PBE+D4 run on B4N3As in Pmm2, on the lattice of B4N3P finished: DOS near EF (about ±0.2 eV) = 0.052 states/eV per atom
DFT (PBE) run on WMo in Cmme, no. 67, -0.75% biaxial strain parallel to (001) finished: DOS near EF (about ±0.2 eV) = 0.545 states/eV per atom, average vF = 7.466 10⁵ m/s, energy difference ΔE with respect to the unstrained lattice = 2.523 meV/atom, average in-plane stress (tensile positive) = -3.809 GPa
DFT (PBE) run on layered perovskite Sr2MoO4 finished: DOS near EF (about ±0.2 eV) = 0.377 states/eV per atom
WC run on BaFeO3 in P63/mmc finished: DOS near EF (about ±0.2 eV) = 0.297 states/eV per atom, spin polarisation in the vicinity of the Fermi level = -100 %, largest atomic spin magnetic moment = 1.680 μB
DFT (PBE) run on Hf2VSe6, sheet finished: DOS near EF (about ±0.2 eV) = 0.526 states/eV per atom, spin polarisation in the vicinity of the Fermi level = 82.88 %, largest atomic spin magnetic moment = 1.218 μB
LDA (VWN) run on TaWS2Se2 in P3m1 finished: DOS near EF (about ±0.2 eV) = 0.440 states/eV per atom
DFT (PBEsol) run on PdTiN2 in P63/mmc (remark: doubtful) finished: DOS near EF (about ±0.2 eV) = 0.439 states/eV per atom
DFT (PBEsol) run on SrAuMnAs2 in I-4m2 finished: DOS near EF (about ±0.2 eV) = 0.273 states/eV per atom, spin polarisation in the vicinity of the Fermi level = 48.15 %, largest atomic spin magnetic moment = 3.673 μB
DFT (LDA) run on HfPtTe4 in P2/m, no. 10, in the unit cell of MoPtTe4 finished: DOS near EF (about ±0.2 eV) = 0.429 states/eV per atom
DFT (PBEsol) run on KYCrO3 in Imm2, no. 44 (remark: not the ground state) finished: DOS near EF (about ±0.2 eV) = 0.424 states/eV per atom, spin polarisation in the vicinity of the Fermi level = 74.32 %, largest atomic spin magnetic moment = 2.224 μB
DFT (r2SCAN) run on Hf2TiNb2N5 in I4mm, no. 107 finished: DOS near EF (about ±0.2 eV) = 0.358 states/eV per atom
PW91 run on MgFeGe in P-62m, no. 189 finished: DOS near EF (about ±0.2 eV) = 0.711 states/eV per atom, spin polarisation in the vicinity of the Fermi level = -45.19 %, largest atomic spin magnetic moment = 1.850 μB
DFT (PBEsol) run on hcp Ag in P63/mmc finished: DOS near EF (about ±0.2 eV) = 0.281 states/eV per atom, average vF = 13.29 10⁵ m/s
optB88-vdW run on Au2In in Amm2, no. 38 finished: DOS near EF (about ±0.2 eV) = 0.266 states/eV per atom
DFT (PBEsol) run on NiCoIrAl3 in P4mm, no. 99 finished: DOS near EF (about ±0.2 eV) = 0.395 states/eV per atom, spin polarisation in the vicinity of the Fermi level = 19.40 %, largest atomic spin magnetic moment = 0.475 μB
optB88-vdW run on PtBi2 in I4/mmm, no. 139, +1% biaxial strain parallel to (001) finished: DOS near EF (about ±0.2 eV) = 0.483 states/eV per atom, energy difference ΔE with respect to the unstrained lattice = 1.489 meV/atom, average in-plane stress (tensile positive) = 0.822 GPa